Simulation summary

We ran r²SCAN+rVV10 on wurtzite-structure GaN containing 16.7 at.% zinc and 16.7 at.% hafnium relative to total cations ((0001) thin film under +2% biaxial strain, one quasirandom Ga32Zn8Hf8N48 supercell, monodomain state) (remark: not checked against measurements) and found that its piezoelectric constant e33 is 2.24 C/m², its piezoelectric constant e31 is -0.34 C/m², its piezoelectric constant e15 is -0.17 C/m² and its piezoelectric constant e31,f of a clamped film is -1.37 C/m². We ran DFT-PBEsol on wurtzite-structure AlN containing 4.17 at.% magnesium and 4.17 at.% zirconium relative to total cations (no applied stress, one SQS realization with cell contents Al44Mg2Zr2N48, uniformly poled (one domain)) (remark: not checked against measurements) and found that its piezoelectric constant e33 is 1.80 C/m², its piezoelectric constant e31 is -0.67 C/m², its piezoelectric constant e15 is -0.34 C/m² and its piezoelectric constant e31,f of a clamped film is -1.32 C/m². We ran DFT (LDA) on Sb-substituted wurtzite AlN (8.33% cation-site substitution) (no applied stress, one SQS realization with cell contents Al44Sb4N48, uniformly poled (one domain)) (remark: not checked against measurements) and found that its piezoelectric constant e33 is 0.97 C/m², its piezoelectric constant e31 is -0.52 C/m², its piezoelectric constant e15 is -0.13 C/m² and its piezoelectric constant e31,f of a clamped film is -0.81 C/m². We ran DFT-PBEsol on polar orthorhombic ZrO2 (space group 29) with a cation-site Sn fraction of 3.12% (at zero stress, single quasirandom Zr31SnO64 supercell without domain walls, tensor axes: 1 long axis, 3 along P (P = 0 in fluorite)) (remark: not checked against measurements) and found that its piezoelectric constant e33 is -1.70 C/m², its piezoelectric constant e31 is -1.85 C/m², its piezoelectric constant e32 is -1.88 C/m², its piezoelectric constant e15 is -0.30 C/m² and its piezoelectric constant e24 is 0.73 C/m². When wurtzite GaN with Sr on 4.17% of the cation sites and Sn on 4.17% of the cation sites (stress-free, one quasi-random Ga44Sr2Sn2N48 cell, single domain) is calculated with r²SCAN+rVV10 (remark: not checked against measurements), the piezoelectric constant e33 is 0.84 C/m², the piezoelectric constant e31 is -0.43 C/m², the piezoelectric constant e15 is -0.34 C/m² and the piezoelectric constant e31,f of a clamped film is -0.67 C/m². When wurtzite AlN with B on 25% of the cation sites (stress-free, one quasi-random Al36B12N48 cell, single domain) is calculated with DFT-r2SCAN (remark: not checked against measurements), the piezoelectric constant e33 is 1.00 C/m², the piezoelectric constant e31 is -0.62 C/m², the piezoelectric constant e15 is -0.12 C/m² and the piezoelectric constant e31,f of a clamped film is -0.91 C/m². We ran DFT (LDA) on wurtzite Al0.67Sc0.33N with Ga on 16.7% of the cation sites ((0001) film at -2% biaxial strain, one quasi-random Al24Sc16Ga8N48 cell, single domain) (remark: not checked against measurements) and found that its piezoelectric constant e33 is 1.79 C/m², its piezoelectric constant e31 is -0.78 C/m², its piezoelectric constant e15 is -0.42 C/m² and its piezoelectric constant e31,f of a clamped film is -1.77 C/m². When vacancy-compensated Y-doped Pca2₁ HfO2, Y on 6.25% of cation sites and vacancies on 1.56% of O sites ((001)-oriented film, ε = -1% (biaxial), one Hf30Y2O63 special quasirandom structure, monodomain, x1 along the long cell axis, x3 along P referenced to fluorite) is calculated with DFT-r2SCAN (remark: not checked against measurements), the piezoelectric constant e33 is -0.93 C/m², the piezoelectric constant e31 is -1.13 C/m², the piezoelectric constant e32 is -1.34 C/m², the piezoelectric constant e15 is -0.13 C/m² and the piezoelectric constant e24 is 0.67 C/m². When polar orthorhombic (Pca21) ZrO2 with Y on 3.12% of the cation sites and Nb on 3.12% of the cation sites (stress-free, one quasi-random Zr30YNbO64 cell, single domain, axis 1 the long one and 3 along the polarization as counted from fluorite) is calculated with DFT-PBEsol (remark: not checked against measurements), the piezoelectric constant e33 is -1.59 C/m², the piezoelectric constant e31 is -1.70 C/m², the piezoelectric constant e32 is -1.82 C/m², the piezoelectric constant e15 is -0.27 C/m² and the piezoelectric constant e24 is 0.80 C/m². When vacancy-compensated Gd-doped Pca2₁ Hf0.5Zr0.5O2, Gd on 6.25% of cation sites and vacancies on 1.56% of O sites ((001)-oriented film, ε = +1% (biaxial), one Hf15Zr15Gd2O63 special quasirandom structure, monodomain, x1 along the long cell axis, x3 along P referenced to fluorite) is calculated with DFT (LDA) (remark: not checked against measurements), the piezoelectric constant e33 is -1.82 C/m², the piezoelectric constant e31 is -1.38 C/m², the piezoelectric constant e32 is -1.54 C/m², the piezoelectric constant e15 is -0.23 C/m² and the piezoelectric constant e24 is 0.64 C/m². When Ca-substituted wurtzite ZnO (25% cation-site substitution) ((0001) thin film under +1% biaxial strain, one quasirandom Zn36Ca12O48 supercell, monodomain state) is calculated with r²SCAN+rVV10 (remark: not checked against measurements), the piezoelectric constant e33 is 1.88 C/m², the piezoelectric constant e31 is -0.59 C/m², the piezoelectric constant e15 is -0.39 C/m² and the piezoelectric constant e31,f of a clamped film is -2.00 C/m². We ran DFT-r2SCAN on vacancy-compensated Ca-doped Pca2₁ ZrO2, Ca on 3.12% of cation sites and vacancies on 1.56% of O sites ((111)-oriented film, ε = -1% (biaxial), one Zr31CaO63 special quasirandom structure, monodomain, x1 along the long cell axis, x3 along P referenced to fluorite) (remark: not checked against measurements) and found that its piezoelectric constant e33 is -1.48 C/m², its piezoelectric constant e31 is -1.35 C/m², its piezoelectric constant e32 is -1.87 C/m², its piezoelectric constant e15 is -0.20 C/m² and its piezoelectric constant e24 is 0.70 C/m². When Yb-substituted wurtzite GaN (8.33% cation-site substitution) (no applied stress, one SQS realization with cell contents Ga44Yb4N48, uniformly poled (one domain)) is calculated with r²SCAN+rVV10 (remark: not checked against measurements), the piezoelectric constant e33 is 1.08 C/m², the piezoelectric constant e31 is -0.50 C/m², the piezoelectric constant e15 is -0.30 C/m² and the piezoelectric constant e31,f of a clamped film is -0.85 C/m². When polar orthorhombic (Pca21) ZrO2 with Ce on 12.5% of the cation sites, with the dopants filling adjacent cation planes in turn, normal to the polar phase's c axis (stress-free, Zr28Ce4O64 cell, single domain, axis 1 the long one and 3 along the polarization as counted from fluorite) is calculated with DFT-HSE06 (remark: not checked against measurements), the piezoelectric constant e33 is -1.42 C/m², the piezoelectric constant e31 is -1.82 C/m², the piezoelectric constant e32 is -1.93 C/m², the piezoelectric constant e15 is -0.24 C/m² and the piezoelectric constant e24 is 0.63 C/m². We ran DFT-PBEsol on Y-substituted wurtzite GaN (8.33% cation-site substitution) ((0001) thin film under -3% biaxial strain, one quasirandom Ga44Y4N48 supercell, monodomain state) (remark: not checked against measurements) and found that its piezoelectric constant e33 is 0.55 C/m², its piezoelectric constant e31 is -0.71 C/m², its piezoelectric constant e15 is -0.50 C/m² and its piezoelectric constant e31,f of a clamped film is -0.89 C/m². We ran DFT-r2SCAN on wurtzite GaN with Y on 4.17% of the cation sites (stress-free, one quasi-random Ga46Y2N48 cell, single domain) (remark: not checked against measurements) and found that its piezoelectric constant e33 is 0.85 C/m², its piezoelectric constant e31 is -0.44 C/m², its piezoelectric constant e15 is -0.30 C/m² and its piezoelectric constant e31,f of a clamped film is -0.68 C/m². When wz-GaN with Sc on 33.3% of all cation sites, added plane by plane to adjacent (0001) layers (unstrained single-domain Ga32Sc16N48 supercell) is calculated with DFT (LDA) (remark: not checked against measurements), the piezoelectric constant e33 is 1.03 C/m², the piezoelectric constant e31 is -0.40 C/m², the piezoelectric constant e15 is -0.39 C/m² and the piezoelectric constant e31,f of a clamped film is -0.83 C/m². We ran DFT-r2SCAN on wurtzite-structure AlN containing 8.33 at.% calcium and 8.33 at.% titanium relative to total cations ((0001) thin film under +2% biaxial strain, one quasirandom Al40Ca4Ti4N48 supercell, monodomain state) (remark: not checked against measurements) and found that its piezoelectric constant e33 is 2.11 C/m², its piezoelectric constant e31 is -0.42 C/m², its piezoelectric constant e15 is -0.17 C/m² and its piezoelectric constant e31,f of a clamped film is -1.36 C/m². When vacancy-compensated Sr-doped Pca2₁ ZrO2, Sr on 6.25% of cation sites and vacancies on 3.12% of O sites ((001)-oriented film, ε = -2% (biaxial), one Zr30Sr2O62 special quasirandom structure, monodomain, x1 along the long cell axis, x3 along P referenced to fluorite) is calculated with DFT-r2SCAN (remark: not checked against measurements; functionals disagree widely), the piezoelectric constant e33 is -0.84 C/m². When vacancy-compensated Ca-doped Pca2₁ Hf0.5Zr0.5O2, Ca on 3.12% of cation sites and vacancies on 1.56% of O sites ((111)-oriented film, ε = -1% (biaxial), one Zr16Hf15CaO63 special quasirandom structure, monodomain, x1 along the long cell axis, x3 along P referenced to fluorite) is calculated with r²SCAN+rVV10 (remark: not checked against measurements), the piezoelectric constant e33 is -1.58 C/m², the piezoelectric constant e31 is -1.10 C/m², the piezoelectric constant e32 is -1.66 C/m², the piezoelectric constant e15 is -0.14 C/m² and the piezoelectric constant e24 is 0.65 C/m². When vacancy-compensated Y-doped Pca2₁ Hf0.5Zr0.5O2, Y on 6.25% of cation sites and vacancies on 1.56% of O sites ((001)-oriented film, ε = -2% (biaxial), one Hf15Zr15Y2O63 special quasirandom structure, monodomain, x1 along the long cell axis, x3 along P referenced to fluorite) is calculated with DFT-r2SCAN (remark: not checked against measurements), the piezoelectric constant e33 is -0.68 C/m², the piezoelectric constant e31 is -0.68 C/m², the piezoelectric constant e32 is -1.60 C/m², the piezoelectric constant e15 is -0.02 C/m² and the piezoelectric constant e24 is 0.78 C/m². When w-Al0.67Sc0.33N with 12.5% Ti and 4.17% compensating vacancies on the cation sublattice (no applied stress, one SQS realization with cell contents Al24Sc16Ti6N48, uniformly poled (one domain)) is calculated with r²SCAN+rVV10 (remark: not checked against measurements), the piezoelectric constant e33 is 3.58 C/m², the piezoelectric constant e31 is -0.66 C/m², the piezoelectric constant e15 is -0.10 C/m² and the piezoelectric constant e31,f of a clamped film is -4.06 C/m². When wurtzite-structure GaN containing 25 at.% magnesium and 25 at.% titanium relative to total cations (no applied stress, one SQS realization with cell contents Ga24Mg12Ti12N48, uniformly poled (one domain)) is calculated with DFT (LDA) (remark: not checked against measurements), the piezoelectric constant e33 is 1.45 C/m², the piezoelectric constant e31 is -0.48 C/m², the piezoelectric constant e15 is -0.24 C/m² and the piezoelectric constant e31,f of a clamped film is -1.20 C/m². We ran DFT (LDA) on In-substituted wurtzite AlN (33.3% cation-site substitution) ((0001) thin film under -3% biaxial strain, one quasirandom Al32In16N48 supercell, monodomain state) (remark: not checked against measurements) and found that its piezoelectric constant e33 is 0.91 C/m², its piezoelectric constant e31 is -0.81 C/m², its piezoelectric constant e15 is -0.61 C/m² and its piezoelectric constant e31,f of a clamped film is -1.08 C/m². We ran DFT-HSE06 on wurtzite-structure AlN containing 8.33 at.% zinc and 8.33 at.% titanium relative to total cations (no applied stress, one SQS realization with cell contents Al40Zn4Ti4N48, uniformly poled (one domain)) (remark: not checked against measurements) and found that its piezoelectric constant e33 is 1.75 C/m², its piezoelectric constant e31 is -0.57 C/m², its piezoelectric constant e15 is -0.26 C/m² and its piezoelectric constant e31,f of a clamped film is -1.19 C/m². When wurtzite-structure AlN containing 16.7 at.% magnesium and 8.33 at.% vanadium relative to total cations (no applied stress, one SQS realization with cell contents Al36Mg8V4N48, uniformly poled (one domain)) is calculated with DFT-r2SCAN (remark: not checked against measurements), the piezoelectric constant e33 is 1.56 C/m², the piezoelectric constant e31 is -0.52 C/m², the piezoelectric constant e15 is -0.23 C/m² and the piezoelectric constant e31,f of a clamped film is -1.08 C/m². When In-substituted wurtzite AlN (50% cation-site substitution) (no applied stress, one SQS realization with cell contents Al24In24N48, uniformly poled (one domain)) is calculated with DFT (LDA) (remark: not checked against measurements), the piezoelectric constant e33 is 1.34 C/m², the piezoelectric constant e31 is -0.62 C/m², the piezoelectric constant e15 is -0.43 C/m² and the piezoelectric constant e31,f of a clamped film is -1.08 C/m². When vacancy-compensated Ca-doped Pca2₁ Hf0.5Zr0.5O2, Ca on 3.12% of cation sites and vacancies on 1.56% of O sites (at zero stress, single quasirandom Zr16Hf15CaO63 supercell without domain walls, tensor axes: 1 long axis, 3 along P (P = 0 in fluorite)) is calculated with DFT (LDA) (remark: not checked against measurements), the piezoelectric constant e33 is -1.48 C/m², the piezoelectric constant e31 is -0.88 C/m², the piezoelectric constant e32 is -1.51 C/m², the piezoelectric constant e15 is -0.11 C/m² and the piezoelectric constant e24 is 0.72 C/m². When Lu,Nb-codoped polar orthorhombic Hf0.5Zr0.5O2 (Pca2₁) with 12.5% Lu and 12.5% Nb on the cation sites (at zero stress, single quasirandom Hf12Zr12Lu4Nb4O64 supercell without domain walls, tensor axes: 1 long axis, 3 along P (P = 0 in fluorite)) is calculated with DFT-PBEsol (remark: not checked against measurements), the piezoelectric constant e33 is -1.50 C/m², the piezoelectric constant e31 is -1.93 C/m², the piezoelectric constant e32 is -1.69 C/m², the piezoelectric constant e15 is -0.31 C/m² and the piezoelectric constant e24 is 0.79 C/m². When polar orthorhombic (Pca21) HfO2 with Ba on 3.12% of the cation sites and compensating vacancies on 1.56% of the O sites ((001) film at -3% biaxial strain, one quasi-random Hf31BaO63 cell, single domain, axis 1 the long one and 3 along the polarization as counted from fluorite) is calculated with DFT-PBEsol (remark: not checked against measurements; functionals disagree widely), the piezoelectric constant e33 is -0.56 C/m². When wurtzite ZnO with Be on 8.33% of the cation sites ((0001) film at -1% biaxial strain, one quasi-random Zn44Be4O48 cell, single domain) is calculated with DFT-PBEsol (remark: not checked against measurements), the piezoelectric constant e33 is 1.08 C/m², the piezoelectric constant e31 is -0.71 C/m², the piezoelectric constant e15 is -0.52 C/m² and the piezoelectric constant e31,f of a clamped film is -1.21 C/m². We ran DFT (LDA) on La-substituted wurtzite Al0.75Sc0.25N (8.33% cation-site substitution) ((0001) thin film under 0% biaxial strain, one quasirandom Al32Sc12La4N48 supercell, monodomain state) (remark: not checked against measurements) and found that its piezoelectric constant e33 is 2.54 C/m², its piezoelectric constant e31 is -0.70 C/m², its piezoelectric constant e15 is -0.47 C/m² and its piezoelectric constant e31,f of a clamped film is -2.12 C/m².